Simulation summary

Within r2SCAN+rVV10 shifted to the HSE06 gap, C2H7N7O3 (space group Fdd2) is found to have a threshold energy for direct absorption of 1 per micrometer of 5.12 eV, a calculated absorption onset relative to the band gap of 0.13 eV, a threshold energy for direct absorption of 10 per micrometer of 5.62 eV, an α_dir(589 nm) of 0.00 per μm and an ideal solar conversion efficiency of a 0.5 micron thick PV cell without phonon-assisted absorption of 0.0 %.
Within r2SCAN shifted to the HSE06 gap, YSiF7 (space group P2_1) is found to have a threshold energy for direct absorption of 1 per micrometer of 10.28 eV, a calculated absorption onset relative to the band gap of 0.09 eV, a threshold energy for direct absorption of 10 per micrometer of 10.63 eV, an α_dir(589 nm) of 0.00 per μm and an ideal solar conversion efficiency of a 0.5 micron thick PV cell without phonon-assisted absorption of 0.0 %.
YCrSeO6 (space group P-31c) was studied in r2SCAN+U shifted to the HSE06 gap, where its threshold energy for direct absorption of 1 per micrometer equals 3.96 eV, its calculated absorption onset relative to the band gap equals 0.14 eV, its threshold energy for direct absorption of 10 per micrometer equals 4.20 eV, its α_dir(589 nm) equals 0.00 per μm and its ideal solar conversion efficiency of a 0.5 micron thick PV cell without phonon-assisted absorption equals 0.0 %.
Within r2SCAN shifted to the HSE06 gap, NaSc(SeO3)2 (space group Pnma) is found to have a threshold energy for direct absorption of 1 per micrometer of 5.61 eV, a calculated absorption onset relative to the band gap of 0.23 eV, a threshold energy for direct absorption of 10 per micrometer of 5.77 eV, an α_dir(589 nm) of 0.00 per μm and an ideal solar conversion efficiency of a 0.5 micron thick PV cell without phonon-assisted absorption of 0.0 %.
K2LaAcS4 (space group P2/m) was studied in r2SCAN+rVV10 shifted to the HSE06 gap, where its threshold energy for direct absorption of 1 per micrometer equals 3.76 eV, its calculated absorption onset relative to the band gap equals 0.18 eV, its threshold energy for direct absorption of 10 per micrometer equals 3.92 eV, its α_dir(589 nm) equals 0.00 per μm and its ideal solar conversion efficiency of a 0.5 micron thick PV cell without phonon-assisted absorption equals 0.4 %.
wurtzite lithium iodide was studied in r2SCAN shifted to the HSE06 gap + SOC, where its threshold energy for direct absorption of 1 per micrometer equals 5.18 eV, its calculated absorption onset relative to the band gap equals 0.03 eV, its threshold energy for direct absorption of 10 per micrometer equals 6.11 eV, its α_dir(589 nm) equals 0.00 per μm and its ideal solar conversion efficiency of a 0.5 micron thick PV cell without phonon-assisted absorption equals 0.0 %.
Within r2SCAN shifted to the HSE06 gap, NaAg2AlF6 (space group R-3) is found to have a threshold energy for direct absorption of 1 per micrometer of 5.09 eV, a calculated absorption onset relative to the band gap of 0.63 eV, a threshold energy for direct absorption of 10 per micrometer of 7.34 eV, an α_dir(589 nm) of 0.00 per μm and an ideal solar conversion efficiency of a 0.5 micron thick PV cell without phonon-assisted absorption of 0.0 %.
Within r2SCAN shifted to the HSE06 gap, ordered Rb0.4Na0.6H (space group C2/m) is found to have a threshold energy for direct absorption of 1 per micrometer of 4.47 eV, a calculated absorption onset relative to the band gap of 0.29 eV, a threshold energy for direct absorption of 10 per micrometer of 4.86 eV, an α_dir(589 nm) of 0.00 per μm and an ideal solar conversion efficiency of a 0.5 micron thick PV cell without phonon-assisted absorption of 0.0 %.
Within r2SCAN+rVV10 shifted to the HSE06 gap, CsLi2TeI (space group I4mm) is found to have a threshold energy for direct absorption of 1 per micrometer of 3.93 eV, a calculated absorption onset relative to the band gap of 0.30 eV, a threshold energy for direct absorption of 10 per micrometer of 4.56 eV, an α_dir(589 nm) of 0.00 per μm and an ideal solar conversion efficiency of a 0.5 micron thick PV cell without phonon-assisted absorption of 0.2 %.
Within r2SCAN+rVV10 shifted to the HSE06 gap, C26H22CuN4O10 (space group P-1) is found to have a threshold energy for direct absorption of 1 per micrometer of 4.52 eV, a calculated absorption onset relative to the band gap of 1.32 eV, a threshold energy for direct absorption of 10 per micrometer of 5.07 eV, an α_dir(589 nm) of 0.00 per μm and an ideal solar conversion efficiency of a 0.5 micron thick PV cell without phonon-assisted absorption of 0.6 %.
CuGaI2Br2 (space group P1) was studied in r2SCAN+rVV10 shifted to the HSE06 gap, where its threshold energy for direct absorption of 1 per micrometer equals 3.21 eV, its calculated absorption onset relative to the band gap equals 0.06 eV, its threshold energy for direct absorption of 10 per micrometer equals 3.51 eV, its α_dir(589 nm) equals 0.00 per μm and its ideal solar conversion efficiency of a 0.5 micron thick PV cell without phonon-assisted absorption equals 2.8 %.
Within r2SCAN+rVV10 shifted to the HSE06 gap, C14H9ClN2O2S (space group P-1) is found to have a threshold energy for direct absorption of 1 per micrometer of 3.02 eV, a calculated absorption onset relative to the band gap of 0.01 eV, a threshold energy for direct absorption of 10 per micrometer of 3.71 eV, an α_dir(589 nm) of 0.00 per μm and an ideal solar conversion efficiency of a 0.5 micron thick PV cell without phonon-assisted absorption of 4.2 %.
RbPuGe2Br8 (space group P-1) was studied in r2SCAN+rVV10 shifted to the HSE06 gap, where its threshold energy for direct absorption of 1 per micrometer equals 3.51 eV, its calculated absorption onset relative to the band gap equals 0.60 eV, its threshold energy for direct absorption of 10 per micrometer equals 4.78 eV, its α_dir(589 nm) equals 0.00 per μm and its ideal solar conversion efficiency of a 0.5 micron thick PV cell without phonon-assisted absorption equals 1.4 %.
Sr3CoNb2O9 (space group C2/m) was studied in r2SCAN+U shifted to the HSE06 gap, where its threshold energy for direct absorption of 1 per micrometer equals 3.41 eV, its calculated absorption onset relative to the band gap equals 0.40 eV, its threshold energy for direct absorption of 10 per micrometer equals 3.82 eV, its α_dir(589 nm) equals 0.00 per μm and its ideal solar conversion efficiency of a 0.5 micron thick PV cell without phonon-assisted absorption equals 1.6 %.
CoAs2O4 (space group P4_2/m) was studied in r2SCAN+U shifted to the HSE06 gap, where its threshold energy for direct absorption of 1 per micrometer equals 4.09 eV, its calculated absorption onset relative to the band gap equals 0.29 eV, its threshold energy for direct absorption of 10 per micrometer equals 4.65 eV, its α_dir(589 nm) equals 0.00 per μm and its ideal solar conversion efficiency of a 0.5 micron thick PV cell without phonon-assisted absorption equals 0.0 %.
AcCoIO6 (space group P312) was studied in r2SCAN shifted to the HSE06 gap, where its threshold energy for direct absorption of 1 per micrometer equals 3.08 eV, its calculated absorption onset relative to the band gap equals 0.09 eV, its threshold energy for direct absorption of 10 per micrometer equals 3.82 eV, its α_dir(589 nm) equals 0.00 per μm and its ideal solar conversion efficiency of a 0.5 micron thick PV cell without phonon-assisted absorption equals 3.5 %.